DFT results

formula & symmetry & functional & formation enthalpy [eV/atom] \\
\hline
LaBi2GaBr3 & P4/mmm, #123 & PET-OMAD-S (machine-learned potential) & -0.7 \\